First-principles data

[DFT (r2SCAN)] ordered Hg0.5Cd0.5O in C2/m, no. 12, (100) surface plane: surface energy = 0.47 J/m²
[DFT (r2SCAN)] ZrGeSb in P4/nmm, no. 129 (remark: metallic, and in good metals electrons carry most of the heat): electronic thermal conductivity by Wiedemann Franz at 300 K = 32.00 W/(m K), Debye mean of the sound speeds = 3.58 km/s, highest sound speed in any direction = 5.56 km/s, lowest sound speed in any direction = 2.93 km/s, acoustic impedance of a polycrystal = 39.6 MRayl, least lattice thermal conductivity at 300 K by Cahill's model = 0.78 W/(m K)
[DFT (r2SCAN)] ZrTiC in F-43m: volume = 15.5 Å³ per atom
[DFT (r2SCAN)] Zr3Si2 in P4/mbm, no. 127: density = 5.85 g/cm³, energy above competing phases = -27 meV/atom, cohesive energy = 6.21 eV/atom, states at Fermi level = 0.76 per eV per atom [observed: density = 5.86 g/cm³ (D5_a tetragonal)]